DFT results

Task: estimate the r2SCAN result for Fe₄IrZr₅ (P4/mmm, no. 123).
Answer: first-neighbor distance r(Zr–Fe) 2.74 angstrom and first-neighbor distance r(Zr–Ir) 2.85 angstrom

Task: estimate the r2SCAN result for Ir₆MnRu₅ (Cmmm, no. 65).
Answer: Ru–Ru nearest-neighbor distance 2.62 angstrom, first-neighbor distance r(Ru–Ir) 2.66 angstrom and first-neighbor distance r(Mn–Ir) 2.70 angstrom

Task: estimate the r2SCAN result for AsFLaRh (P4/nmm, no. 129).
Answer: first-neighbor distance r(Rh–As) 2.48 angstrom and first-neighbor distance r(La–F) 2.59 angstrom

Q: What does r2SCAN+rVV10 give for CuC₆H₈O₄·2H₂O (P-1, no. 2)?
A: The first-neighbor distance r(H–O) is 0.99 angstrom, the first-neighbor distance r(H–C) is 1.09 angstrom, the first-neighbor distance r(C–O) is 1.24 angstrom and the first-neighbor distance r(Cu–O) is 1.93 angstrom.

Task: estimate the r2SCAN+rVV10 result for BiPSnSr₂ (P2₁/m, no. 11).
Answer: first-neighbor distance r(Sn–P) 2.60 angstrom, first-neighbor distance r(Sr–P) 2.94 angstrom and first-neighbor distance r(Sn–Bi) 2.97 angstrom

Task: estimate the r2SCAN result for NiScY (P2₁/m, no. 11).
Answer: first-neighbor distance r(Sc–Ni) 2.53 angstrom and first-neighbor distance r(Y–Ni) 2.58 angstrom

Q: What does r2SCAN give for Ag₅Ga₂Mg₅ (C2/m, no. 12)?
A: The Ga–Ga nearest-neighbor distance is 2.76 angstrom and the first-neighbor distance r(Mg–Ag) is 2.81 angstrom.

Task: estimate the r2SCAN result for CoPt₇ (Fm-3m, no. 225).
Answer: first-neighbor distance r(Co–Pt) 2.77 angstrom and Pt–Pt nearest-neighbor distance 2.77 angstrom

Task: estimate the r2SCAN result for GaPd₂Sb (P2₁/c, no. 14).
Answer: first-neighbor distance r(Pd–Ga) 2.53 angstrom and first-neighbor distance r(Pd–Sb) 2.67 angstrom

Task: estimate the r2SCAN result for DyCo3B2 (P6/mmm).
Answer: first-neighbor distance r(Co–B) 2.06 angstrom and first-neighbor distance r(Dy–B) 2.90 angstrom

Task: estimate the r2SCAN result for Fe₃Ta (Fm-3m, no. 225).
Answer: Fe–Fe nearest-neighbor distance 2.56 angstrom and first-neighbor distance r(Ta–Fe) 2.56 angstrom

Task: estimate the r2SCAN result for MgFeAs (P4/nmm).
Answer: first-neighbor distance r(Fe–As) 2.56 angstrom and first-neighbor distance r(Mg–As) 2.70 angstrom

Task: estimate the r2SCAN+rVV10 result for Ca₅MgSe₆ (C2/m, no. 12).
Answer: first-neighbor distance r(Mg–Se) 2.82 angstrom and first-neighbor distance r(Ca–Se) 2.91 angstrom

Q: What does r2SCAN give for FeGe₃Pr (I4mm, no. 107)?
A: The first-neighbor distance r(Fe–Ge) is 2.29 angstrom and the first-neighbor distance r(Pr–Ge) is 3.15 angstrom.

Task: estimate the r2SCAN+rVV10 result for BaLaMnSe3 (Cmcm).
Answer: first-neighbor distance r(Mn–Se) 2.50 angstrom, first-neighbor distance r(La–Se) 2.97 angstrom and first-neighbor distance r(Ba–Se) 3.25 angstrom

Q: What does r2SCAN+rVV10 give for Li₃Te₆Th₂Tl (C2/m, no. 12)?
A: The first-neighbor distance r(Li–Te) is 2.95 angstrom, the first-neighbor distance r(Th–Te) is 2.98 angstrom and the first-neighbor distance r(Tl–Te) is 3.35 angstrom.

Task: estimate the r2SCAN result for Al₂Hf₆Ir (P-62m, no. 189).
Answer: first-neighbor distance r(Hf–Ir) 2.66 angstrom and first-neighbor distance r(Hf–Al) 2.94 angstrom

Task: estimate the r2SCAN+rVV10 result for ordered Rb₀.₈Na₀.₂I (R-3m, no. 166).
Answer: first-neighbor distance r(Na–I) 3.33 angstrom and first-neighbor distance r(Rb–I) 3.62 angstrom

Task: estimate the r2SCAN result for Pr2Ni5B4 (C2/m).
Answer: B–B nearest-neighbor distance 1.68 angstrom, first-neighbor distance r(Ni–B) 2.02 angstrom and first-neighbor distance r(Pr–B) 2.88 angstrom

Q: What does r2SCAN give for Al₃Pd₃Y₂Zr (Amm2, no. 38)?
A: The first-neighbor distance r(Pd–Al) is 2.57 angstrom, the first-neighbor distance r(Zr–Pd) is 2.82 angstrom and the first-neighbor distance r(Y–Pd) is 2.92 angstrom.

Q: What does r2SCAN give for Sr3ZnGa3 (C2/m)?
A: The Ga–Ga nearest-neighbor distance is 2.59 angstrom, the first-neighbor distance r(Zn–Ga) is 2.68 angstrom and the first-neighbor distance r(Sr–Ga) is 3.26 angstrom.

Task: estimate the r2SCAN+rVV10 result for IOPm (P4/nmm, no. 129).
Answer: first-neighbor distance r(Pm–O) 2.32 angstrom and first-neighbor distance r(Pm–I) 3.42 angstrom

Task: estimate the r2SCAN+rVV10 result for Br₂ClIn₂Tl (I4/mmm, no. 139).
Answer: first-neighbor distance r(In–Cl) 3.16 angstrom, first-neighbor distance r(Tl–Cl) 3.24 angstrom and first-neighbor distance r(In–Br) 3.25 angstrom

Q: What does r2SCAN+rVV10 give for Cs2TiIBr5 (I4mm)?
A: The first-neighbor distance r(Ti–Br) is 2.51 angstrom, the first-neighbor distance r(Ti–I) is 2.78 angstrom and the first-neighbor distance r(Cs–Br) is 3.80 angstrom.

Task: estimate the r2SCAN result for GaRu₄Ti₅ (P4/mmm, no. 123).
Answer: first-neighbor distance r(Ti–Ru) 2.62 angstrom and first-neighbor distance r(Ti–Ga) 2.73 angstrom

Q: What does r2SCAN+U give for F₅SbV (C2/c, no. 15)?
A: The first-neighbor distance r(Sb–F) is 2.00 angstrom and the first-neighbor distance r(V–F) is 2.04 angstrom.

Task: estimate the r2SCAN result for Ba8AlSn2 (C2/m).
Answer: first-neighbor distance r(Ba–Sn) 3.49 angstrom and first-neighbor distance r(Ba–Al) 3.55 angstrom

Task: estimate the r2SCAN result for CoMn₃N₄ (I-42m, no. 121).
Answer: first-neighbor distance r(Co–N) 1.90 angstrom and first-neighbor distance r(Mn–N) 1.92 angstrom

Task: estimate the r2SCAN+rVV10 result for P₂RbS₆Sc (Fdd2, no. 43).
Answer: first-neighbor distance r(P–S) 2.02 angstrom, first-neighbor distance r(Sc–S) 2.56 angstrom and first-neighbor distance r(Rb–S) 3.23 angstrom

Task: estimate the r2SCAN result for PtSc₂Y (Cmcm, no. 63).
Answer: first-neighbor distance r(Sc–Pt) 2.73 angstrom and first-neighbor distance r(Y–Pt) 2.87 angstrom

Task: estimate the r2SCAN result for Fe₄Ni₅Pd₂ (C2/m, no. 12).
Answer: first-neighbor distance r(Fe–Ni) 2.36 angstrom and first-neighbor distance r(Fe–Pd) 2.53 angstrom

Q: What does r2SCAN+rVV10 give for CaFSbSe₂ (P4/nmm, no. 129)?
A: The first-neighbor distance r(Ca–F) is 2.37 angstrom and the first-neighbor distance r(Sb–Se) is 2.53 angstrom.